Calculated properties

r²SCAN+rVV10 predicts that hexagonal MoSe2 (2H, P63/mmc) with 6.25% Sb occupancy of the Se site (2.0×10²¹ Sb atoms/cm³) (bulk layered crystal, periodic array of neutral dopants, at the undoped r2SCAN+rVV10 lattice, site symmetry 3m) (remark: not checked against measurements) has an average distance from Sb to its nearest neighbors of 2.750 Å, an off-site displacement of the antimony atom of 0.27 Å, a spin magnetic moment per dopant atom of 0.65 μB and an avg. NN bond length of the replaced host atom (undoped) of 2.530 Å.